Computed values

| crystal | symmetry | theory | total magnetic moment per atom [Bohr magnetons per atom] |
|---|---|---|---|
| bilayer Ruddlesden-Popper Mo2O7Sr3 | - | DFT-r2SCAN | 0.00 |
| C15 TaCo2 | Fd-3m | DFT-r2SCAN | 1.04 |